Simulation summary

We ran TASK on a Si dangling bond (backed by three Si, a centre of the Pb family) with added O near the interface of Si4O5N2 on Si(001) (0.9 Å into the Si from interface 1) (remark: one site in one model; a lower structure may be missing; the passivant also bonds to other atoms; its rebonding leaves an atom further out short of a bond; the same calculation in HSE06 missed its lab check) and found that its ε(0/-1) − E_VBM, Si is 0.85 eV. We ran r²SCAN on oxygen vacancy (V_O) in the vicinity of the HfSiO4/Si(001) interface (7.1 Å into the amorphous HfSiO4 from interface 1, the upper (001) face of Si against HfSiO4, at a site bonded to 2 Hf + 1 Si) (remark: one site in one model; one charge is only metastable; the same calculation in HSE06 missed its lab check) and found that its ε(+1/0) − E_VBM, Si is -0.08 eV.